DFT results

compound	space group	system	method	remark	result
vanadium disilicide (VSi$_2$)	P6$_2$22, hexagonal	0.2 atomic percent excess silicon	r2SCAN + dilute-defect thermodynamics	this method missed its lab check on diffusion in compounds	Q$_{eff}$ (Si vacancy, ∥ c, 300 °C), formation plus migration 4.02 eV; c-axis effective activation energy for diffusion mediated by Si interstitials at 300 °C, E$_f$ + E$_m$ 4.37 eV; c-axis effective activation energy for diffusion mediated by V interstitials at 300 °C, E$_f$ + E$_m$ 9.03 eV
isolated neutral Se–Cs atom pair	-	lowest electronic state found, relative to the separated-atom limit	scalar-relativistic PBE0	not checked against measurements	pair potential V(r) at r = 1.3 Å 73.68 eV; pair potential V(r) at r = 1.4 Å 50.35 eV; pair potential V(r) at r = 1.5 Å 34.24 eV; pair potential V(r) at r = 1.6 Å 23.19 eV; pair potential V(r) at r = 1.8 Å 10.23 eV; pair potential V(r) at r = 2 Å 3.705 eV
amorphous HfO2 with 6.7 OH per nm²	-	(cyclopentadienyl)tris(dimethylamido)hafnium adsorbed on a full inhibitor layer of pivalic acid (bound by tBuCOOH + OH* → C5H9O2* + H2O; 3.3 per nm²), 1.19 nm² cell, gas at 10 Pa	transition-state theory on rev-vdW-DF2//r2SCAN+rVV10	not checked against measurements; one patch of a glass that a learned potential made; with estimated vibrations	log10 of the fractional coverage of physisorbed or chemisorbed intact molecules in equilibrium with the gas at 250 °C, not counting reactions -10.3
SiCl$_2$F$_2$(ads) on TaSi$_2$(10-12) with Si termination	-	-	optB88-vdW//rev-vdW-DF2	the same calculation in rev-vdW-DF2 missed its lab check	energy of adsorption (negative = exothermic) -0.43 eV; formation energy relative to HF(g), SiH$_4$(g), HCl(g) and H$_2$(g) -4.72 eV